Al–O bond cleavage in the aluminum silicate cluster model Al(OH)2(H2O)–OSi(OH)3 by aqueous H2O2 with the reagent's O–O bond left intact (3 additional explicit H₂O, etchant at 1 mol L⁻¹, path starting with binding of the new group at the metal center) was studied in LC-ωPBE-D3(BJ)/SMD//B3LYP-D4 (remark: this method missed its lab check; includes the metal's uptake of water; the metal may hold too few waters; forms with a further bridge, which can be much lower, were left out), where its reactant-complex free energy at 25 °C, referenced to the free reactants equals -7.9 kJ/mol, its relative Gibbs energy of TS1 (Al-O formation, 25 °C, separated reactants taken as zero) equals 4.8 kJ/mol, its relative free energy ΔG of IM1 at 25 °C (bond still intact, new ligand other than water at the metal centre, separated reactants taken as zero) equals 6.2 kJ/mol, its Gibbs free energy change from the isolated reactants to the second transition state (hydrogen transfer) at 25 °C equals 15.3 kJ/mol, its ΔG(separated reactants → Int2) at 25 °C, with the bond still intact and a new ligand other than water on the metal equals 9.8 kJ/mol and its ΔG(TS3, H transfer) vs. separated reactants at 25 °C equals 39.7 kJ/mol. the aqueous cleavage of the Si-O bond of SiF3-OSi(CH3)3 (a cluster model of a silylated oxide or low-k film) by acid hydrolysis with H3O⁺ (extra explicit waters: 3, etchant: 1 M, mechanism: associative) was studied in r2SCAN-D4/SMD//B3LYP-D4 (remark: this method missed its lab check), where its reactant-complex free energy at 25 °C, referenced to the free reactants equals 36.6 kJ/mol, its ΔG for forming the first intermediate, an adduct, from the separate reactants at 25 °C equals 52.5 kJ/mol, its Gibbs free energy change from the isolated reactants to the second transition state (hydrogen transfer) at 25 °C equals 70.5 kJ/mol, its ΔG of the second intermediate vs. separated reactants (adduct, 25 °C) equals 59.0 kJ/mol, its ΔG(TS3, H transfer) vs. separated reactants at 25 °C equals 57.7 kJ/mol and its ΔG(separated reactants → product complex) at 25 °C equals 52.4 kJ/mol. the aqueous-phase reaction of HF plus H3O⁺ with the zirconium silicate model cluster Zr(OH)3–OSi(OH)3 that breaks the Zr–O bond (pathway with the new ligand coordinating to the metal first, 3 additional explicit waters, preformed etchant complex at 1 mol/L) was studied in PBE0-D3(BJ)/SMD//B3LYP-D4 (remark: this method missed its lab check; includes the metal's uptake of water; the metal may hold too few waters; forms with a further bridge, which can be much lower, were left out), where its reactant-complex free energy at 25 °C, referenced to the free reactants equals -65.5 kJ/mol, its relative Gibbs energy of TS1 (Zr-F formation, 25 °C, separated reactants taken as zero) equals -29.0 kJ/mol, its relative free energy ΔG of IM1 at 25 °C (bond still intact, new ligand other than water at the metal centre, separated reactants taken as zero) equals -103.3 kJ/mol, its free energy of the second transition state (2 hydrogen transfers) with respect to the isolated reactants at 25 °C equals -61.9 kJ/mol, its ΔG(separated reactants → Int2) at 25 °C, with the bond still intact and a new ligand other than water on the metal equals -68.9 kJ/mol and its ΔG‡ for Zr-O bond cleavage via TS3 measured from the separated reactants at 25 °C equals -45.9 kJ/mol. the cleavage of the Si–Ge bond by aqueous HF2⁻ in the SiH(GeH3)F-GeH3 cluster model of SiGe (extra explicit waters: 3, etchant: 1 M, mechanism: associative) was studied in ωB97M-V/C-PCM//B3LYP-D4 (remark: this method missed its lab check), where its reactant-complex free energy at 25 °C, referenced to the free reactants equals 23.0 kJ/mol, its ΔG for forming the first intermediate, an adduct, from the separate reactants at 25 °C equals 12.2 kJ/mol, its Gibbs energy of the 2nd intermediate with respect to the infinitely separated reactants at 25 °C (bond ruptured, new group attached to the centre) equals 39.7 kJ/mol, its third transition-state free energy at 25 °C for silicon–fluorine bond formation with hydrogen transfer, referenced to infinitely separated reactants equals 41.9 kJ/mol, its Gibbs free energy change ΔG from the free reactants to the 3rd intermediate (bond broken, central atom bearing a new group) at 25 °C equals 35.1 kJ/mol and its ΔG(TS4) vs. separated reactants (2 H transfers, 25 °C) equals 38.0 kJ/mol. H3PO4-mediated Ge–O cleavage of Ge(OH)3-OSi(OH)3 in water (cluster model for the oxide of SiGe) (extra explicit waters: 3, etchant: 1 M, mechanism: associative) was studied in ωB97M-V/C-PCM//B3LYP-D4 (remark: this method missed its lab check), where its reactant-complex free energy at 25 °C, referenced to the free reactants equals -2.1 kJ/mol, its relative Gibbs energy of TS1 (Ge-O formation, 25 °C, separated reactants taken as zero) equals 36.2 kJ/mol, its ΔG for forming the first intermediate, an adduct, from the separate reactants at 25 °C equals 9.2 kJ/mol, its Gibbs free energy change from the isolated reactants to the second transition state (hydrogen transfer) at 25 °C equals 35.7 kJ/mol, its ΔG of the second intermediate vs. separated reactants (adduct, 25 °C) equals 29.3 kJ/mol and its ΔG‡ for Ge-O bond cleavage via TS3 measured from the separated reactants at 25 °C equals 33.9 kJ/mol. Within LC-ωPBE-D3(BJ)/SMD//B3LYP-D4, the aqueous oxidation of the Si-Si bond of SiH3-SiH3 (a cluster model of silicon) by H2O2 (reactants plus 3 explicit H2O, etchant conc. 1 M, multistep oxidative route) (remark: this method missed its lab check) is found to have a reactant-complex free energy at 25 °C, referenced to the free reactants of 27.8 kJ/mol, a Gibbs energy change at 25 °C on going from the separated reactants to transition state 1 (Si-O formation accompanied by 2 H transfers) of 105.8 kJ/mol, a G_rel of the intermediate (adduct, 25 °C, separated reactants as reference) of 106.4 kJ/mol, a Gibbs energy at 25 °C of the second activated complex (formation of Si–O, scission of Si–Si and O–O, transfer of hydrogen) taking the separated reactants as zero of 157.5 kJ/mol and a ΔG(separated reactants → product complex) at 25 °C of -463.4 kJ/mol. Within r2SCAN-D4/SMD//B3LYP-D4, the aqueous cleavage of the Si-Si bond of SiF-Si across the dimer of a nine-atom cage cut from Si(100) and capped with H (a cluster model of silicon) by water (3 further explicit waters, in pure water, direct path with no adduct) (remark: this method missed its lab check) is found to have a reactant-complex free energy at 25 °C, referenced to the free reactants of 21.5 kJ/mol, a free energy of the first transition state (Si–O bond formation, Si–Si bond breaking and hydrogen transfer) with respect to the isolated reactants at 25 °C of 80.5 kJ/mol, a Gibbs free energy change from the separated reactants to the bond-cleaved intermediate bearing a new group on the central atom at 25 °C of 47.4 kJ/mol, a free energy of the second transition state (2 hydrogen transfers) with respect to the isolated reactants at 25 °C of 43.9 kJ/mol and a ΔG(separated reactants → product complex) at 25 °C of -76.1 kJ/mol. the aqueous cleavage of the Si-N bond of Si(OH)3-NHCH3 (a cluster model of SiCN) by water (helped by H3PO4) (3 further explicit waters, etchant at 1 mol/L, associative path) was studied in LC-ωPBE-D3(BJ)/SMD//B3LYP-D4 (remark: this method missed its lab check), where its reactant-complex free energy at 25 °C, referenced to the free reactants equals -16.2 kJ/mol, its relative Gibbs energy of TS1 (Si-O formation, 25 °C, separated reactants taken as zero) equals 1.5 kJ/mol, its ΔG for forming the first intermediate, an adduct, from the separate reactants at 25 °C equals -16.4 kJ/mol, its ΔG of the second intermediate vs. separated reactants (adduct, 25 °C) equals -20.0 kJ/mol, its ΔG‡ for Si-N bond cleavage via TS3 measured from the separated reactants at 25 °C equals 4.6 kJ/mol and its ΔG(separated reactants → product complex) at 25 °C equals -83.4 kJ/mol. the aqueous oxidation of the Ga-Sb bond of GaCl2(H2O)-SbH2 (a cluster model of GaSb) by H2O2 (3 further explicit waters, etchant at 1 mol/L, multistep oxidation) was studied in ωB97M-V/C-PCM//B3LYP-D4 (remark: this method missed its lab check; includes the metal's uptake of water; the metal may hold too few waters), where its reactant-complex free energy at 25 °C, referenced to the free reactants equals 11.2 kJ/mol, its Gibbs energy of the intermediate relative to the separated reactants (with the bond whole and no new group other than water on the metal after the oxidant has split, 25 °C) equals -232.8 kJ/mol, its Gibbs energy of the second transition state relative to the separated reactants (Ga-O forms and Ga-Sb breaks, 25 °C) equals -237.0 kJ/mol and its ΔG(separated reactants → product complex) at 25 °C equals -332.9 kJ/mol. the hydrolytic cleavage of Si–H by liquid water in the Si(SiH3)(SnH3)(OH)–H cluster representing SiGeSn (direct reaction in pure water with 3 more waters included explicitly, no intermediate adduct) was studied in PBE0-D3(BJ)/SMD//B3LYP-D4 (remark: this method missed its lab check), where its reactant-complex free energy at 25 °C, referenced to the free reactants equals 8.3 kJ/mol, its transition-state Gibbs energy with respect to the separated reactants at 25 °C (Si-O bond forming, Si-H bond breaking, 3 hydrogen transfers) equals 101.3 kJ/mol and its ΔG(separated reactants → product complex) at 25 °C equals -57.0 kJ/mol. Si–O bond scission in Si(OH)3-OSi(OH)3, a molecular model of SiO2, via acidic hydrolysis with H3O⁺ in water (extra explicit waters: 2, etchant: 1 M, mechanism: associative) was studied in LC-ωPBE-D3(BJ)/SMD//B3LYP-D4 (remark: this method missed its lab check; probably too high, as the hydronium must stay beside the bond), where its reactant-complex free energy at 25 °C, referenced to the free reactants equals 21.3 kJ/mol, its G_rel of the intermediate (adduct, 25 °C, separated reactants as reference) equals 81.7 kJ/mol, its ΔG(TS2, Si–O cleavage + H transfer) vs. separated reactants at 25 °C equals 86.8 kJ/mol and its ΔG(separated reactants → product complex) at 25 °C equals 42.7 kJ/mol. the aqueous cleavage of the Si-Si bond of Si(OH)3-SiH3 (a cluster model of silicon) by HF2⁻ (1 further explicit water, etchant at 1 mol/L, associative path) was studied in LC-ωPBE-D3(BJ)/SMD//B3LYP-D4 (remark: this method missed its lab check; with so few waters the separated reactants lie too high, so the etchant seems too reactive), where its reactant-complex free energy at 25 °C, referenced to the free reactants equals 10.1 kJ/mol, its relative Gibbs energy of TS1 (Si-F formation, 25 °C, separated reactants taken as zero) equals 50.2 kJ/mol, its G_rel of the intermediate (adduct, 25 °C, separated reactants as reference) equals 30.1 kJ/mol, its ΔG‡ of TS2 for Si–Si scission with 3 H transfers at 25 °C, measured from the separated reactants equals 74.0 kJ/mol and its ΔG(separated reactants → product complex) at 25 °C equals -90.5 kJ/mol. the aqueous cleavage of the Ge-O bond of GeH2(GeH3)-OH (a cluster model of germanium) by HF with H3O⁺ (3 extra explicit H2O, [preassociated etchant] = 1 M, associative mechanism) was studied in ωB97M-V/SMD//B3LYP-D4 (remark: this method missed its lab check), where its reactant-complex free energy at 25 °C, referenced to the free reactants equals 14.3 kJ/mol, its G_rel of the intermediate (adduct, 25 °C, separated reactants as reference) equals 4.4 kJ/mol and its ΔG(separated reactants → product complex) at 25 °C equals -3.7 kJ/mol. Within PBE0-D3(BJ)/SMD//B3LYP-D4, the aqueous cleavage of the In-O bond of In(OH)2(H2O)-OZn(OH)(H2O)2 (a cluster model of an oxide of In, Ga, Zn or Sn, such as IGZO or ITO) by HF with H3O⁺ (pathway with the new ligand coordinating to the metal first, 3 additional explicit waters, preformed etchant complex at 1 mol/L) (remark: this method missed its lab check; includes the metal's uptake of water; the metal may hold too few waters; forms with a further bridge, which can be much lower, were left out) is found to have a reactant-complex free energy at 25 °C, referenced to the free reactants of -92.8 kJ/mol, a relative Gibbs energy of TS1 (In-F formation, 25 °C, separated reactants taken as zero) of -66.4 kJ/mol, a relative free energy ΔG of IM1 at 25 °C (bond still intact, new ligand other than water at the metal centre, separated reactants taken as zero) of -96.7 kJ/mol, a free energy of the second transition state (2 hydrogen transfers) with respect to the isolated reactants at 25 °C of -61.9 kJ/mol, a ΔG(separated reactants → Int2) at 25 °C, with the bond still intact and a new ligand other than water on the metal of -57.5 kJ/mol and a ΔG(separated reactants → product complex) at 25 °C of -83.7 kJ/mol. Within ωB97M-V/C-PCM//B3LYP-D4, the breaking of the Si–N bond by an aqueous HF2⁻ ion in a Si(OSiH3)(NH2)2-NHSiH3 cluster representing silicon oxynitride (extra explicit waters: 3, etchant: 1 M, mechanism: associative) (remark: this method missed its lab check) is found to have a reactant-complex free energy at 25 °C, referenced to the free reactants of 46.4 kJ/mol, a relative Gibbs energy of TS1 (Si-F formation, 25 °C, separated reactants taken as zero) of 58.6 kJ/mol, a ΔG for forming the first intermediate, an adduct, from the separate reactants at 25 °C of -18.9 kJ/mol, a ΔG of the second intermediate vs. separated reactants (adduct, 25 °C) of 63.2 kJ/mol, a ΔG(INT3, adduct) vs. separated reactants at 25 °C of 21.7 kJ/mol and a TS4 Gibbs energy ΔG referenced to the separate reactants at 25 °C (Si–N bond rupture) of 38.1 kJ/mol. Within r2SCAN-D4/SMD//B3LYP-D4, the NH3-assisted Si-Ge hydrolysis step in aqueous etching of SiGe (modeled by the Si(GeH3)(OH)2-GeH3 cluster) (extra explicit waters: 3, etchant: 1 M, mechanism: associative) (remark: this method missed its lab check) is found to have a reactant-complex free energy at 25 °C, referenced to the free reactants of -1.4 kJ/mol, a ΔG for forming the first intermediate, an adduct, from the separate reactants at 25 °C of 51.7 kJ/mol, a Gibbs energy of the 2nd intermediate with respect to the infinitely separated reactants at 25 °C (bond ruptured, new group attached to the centre) of -9.5 kJ/mol, a ΔG(TS3, H transfer) vs. separated reactants at 25 °C of -4.7 kJ/mol and a ΔG(separated reactants → product complex) at 25 °C of -86.0 kJ/mol.